[PET-MAD] YB2C2 [P4/mbm, no. 127], temperature: 2400: max(αa, αb, αc) − min(αa, αb, αc) for 300–2400 K (MD, universal ML potential) = 10.0 ×10⁻⁶ K⁻¹